DFT results

| compound | space group | system | experiment | functional | remark | result |
|---|---|---|---|---|---|---|
| ordered Si0.5Ge0.125Sn0.375 | P3m1 | - | - | N12 | - | density of states within about 0.2 eV of the Fermi level 0.022 states/eV per atom |
| Cu8GaGe2 | Immm | - | - | HSE06 hybrid DFT | - | calculated band gap 0.00 eV |
| Au2GeSe3 | Cmc2_1 | - | - | SevenNet-l3i5+D3(BJ) (machine-learned potential) | - | volume 24.1 Å³ per atom |
| ZrFeH | Pmma | - | - | HSE06 hybrid DFT | doubtful: it includes the strain energy of another functional's geometry | formation energy -0.15 eV per atom |
| stibivanite (Sb2VO5) | C2/c | spins alternating (001) planes | - | LAK | - | calculated band gap 1.97 eV |
| ordered MnSe0.75S0.25 | P-43m | - | - | DFT (PBEsol) | not the ground state | density of states within about 0.2 eV of the Fermi level 0.546 states/eV per atom; spin polarisation near the Fermi level -42.94 %; shear modulus (Hill average) 13.33 GPa; Young's modulus (Hill average) 35.68 GPa; elastic constant C11 47.47 GPa; elastic constant C12 31.53 GPa |
| CsBe4P3 | P4/mmm | - | - | DFT (PBEsol) | - | elastic constant C13 25.63 GPa; elastic constant C33 90.44 GPa; elastic constant C44 40.40 GPa; Poisson's ratio (Hill average) 0.189; longitudinal speed of sound in a polycrystal 5.936 km/s; transverse speed of sound in a polycrystal 3.676 km/s |
| Nb2Te9 | C2/c | - | - | rev-vdW-DF2 | - | volume 31.9 Å³ per atom |
| Hf5C4O | Immm | - | - | AM05 | - | calculated band gap 0.00 eV |
| V6NiPd | Pm-3 | - | - | HSE06 hybrid DFT | - | density of states within about 0.2 eV of the Fermi level 0.769 states/eV per atom |
| C16H8N2 | P-1 | - | - | r2SCAN+D3(BJ) | - | lowest optical phonon at the zone centre (negative if imaginary) 52.46 cm⁻¹ |
| cadmium silicon phosphide chalcopyrite | - | - | hole mass = 0.7 m_e (chalcopyrite) | GLLB-SC | - | hole mass (harmonic mean over directions) 0.327 m_e |
| LiNbS2 | P-6m2 | - | - | vdW-DF-C09 | - | formation energy -1.62 eV per atom |
| Ag2ZnSiO4 | I-4 | - | - | AM05 | - | calculated band gap 0.41 eV |
| LaSH | P-6m2 | at 3 GPa | - | MACE-MPA-0 (machine-learned potential) | - | volume 17.6 Å³ per atom |
| Ir3B2 | Imma | - | - | r2SCAN meta-GGA | - | lattice constant a 2.839 Å; lattice constant b 5.723 Å; lattice constant c 14.52 Å; density 16.85 g/cm³; mean distance to the nearest neighbour 2.115 Å |
| CaMg5Se6 | C2/m | +0.8% biaxial strain in the (100) plane | - | r2SCAN meta-GGA | - | volume 21.6 Å³ per atom |
| Cs2Rb2HgSb2 | R-3m | -2% biaxial strain in the (0001) plane | - | HSE06 hybrid DFT | - | strain normal to the (0001) plane 0.888 % |
| In2Al5P5Sb2 | R3m | +1.5% uniaxial strain along [11-20] | - | HSE06 hybrid DFT | - | lattice constant a 4.093 Å; lattice constant c 70.23 Å; density 3.695 g/cm³; mean distance to the nearest neighbour 2.461 Å; shortest distance from P to its first shell of neighbours 2.355 Å; longest distance from P to its first shell of neighbours 2.564 Å |
| Ti2Ag5 | I4/mmm | -1.5% uniaxial strain along [100] | - | EAM (force field) | - | energy relative to the unstrained cell 1.145 meV/atom; uniaxial stress, positive in tension -1.427 GPa |
| rock-salt zirconium nitride | - | - | formation enthalpy = -368.4 kJ/mol (298 K) | PET-OMat-S (machine-learned potential) | - | formation energy -1.82 eV per atom |
| Cr2FeGa | F-43m | - | - | DFT (PBEsol) | doubtful | density 8.271 g/cm³; mean distance to the nearest neighbour 2.464 Å; lattice constant a 5.691 Å; mean distance from the Cr site to its 8 nearest neighbours 2.464 Å |
| BaSrRu2O6 | Imm2 | +0.75% uniaxial strain along [001] | - | r2SCAN meta-GGA | - | longest distance from Sr to its first shell of neighbours 3.132 Å; mean transverse strain -0.228 % |
| In3GaTeSe3 | Pm | Pm order with 33% unlike pairs | - | r2SCANh | doubtful: it includes the strain energy of another functional's geometry | energy relative to the Pm order with 39% unlike pairs -0.986 meV/atom |
| PdAg6 | R-3m | - | - | r2SCAN meta-GGA | - | volume 17.0 Å³ per atom |
| Cu2CoAl3 | P4/mmm | - | - | v2-sregTM | - | density of states within about 0.2 eV of the Fermi level 0.189 states/eV per atom; spin polarisation near the Fermi level 18.74 %; largest spin moment on one atom 0.775 μB |
| lithium arsenate (Li3AsO4) | P-43n | +3% biaxial strain in the (001) plane, other dimensions held | - | PBE0-1/3 | - | calculated band gap 7.41 eV |
| Cd6ZrO8 | Fm-3m | at 2 GPa | - | LAK | - | calculated smallest direct gap 1.050 eV |
| FeCo3Ni | P21/m | - | - | r2SCAN+rVV10 | - | density of states within about 0.2 eV of the Fermi level 0.768 states/eV per atom; spin polarisation near the Fermi level -63.79 %; largest spin moment on one atom 2.973 μB |
| yttrium(III) selenide (Y2Se3) | P-3m1 | +0.75% shear strain between [1-100] and [0001] | - | G0W0+BSE | - | median energy of the optical transitions 4.804 eV |
| C6H9N3S2 | P21 | +2.4% biaxial strain in the (001) plane, other dimensions held | - | r2SCAN+D3(BJ) | - | calculated smallest direct gap 2.274 eV |
| Hg3Zn3SSe5 | P3m1 | - | - | HSE06 hybrid DFT | - | formation energy -0.55 eV per atom |